With PBEsol, we obtain for Na/Ta co-doped SrTiO3 perovskite (1 Na replacing Sr and 1 Ta replacing Ti per 8 f.u.) (one quasirandom supercell, relaxed to zero stress, Cm, pseudocubic axes chosen so that a ≤ b ≤ c) (remark: the same calculation in r2SCAN+rVV10 missed its lab check; the cell is polar, so this may be a frozen ferroelectric's response; omits the quantum motion that keeps real SrTiO3 non-polar) a soft-mode frequency along a of 94 cm-1, a soft-mode frequency along b of 31 cm-1, a soft-mode frequency along c of 31 cm-1, a soft-mode share of the ionic permittivity along a of 0.11, a soft-mode share of the ionic permittivity along b of 0.12 and a soft-mode share of the ionic permittivity along c of 0.12.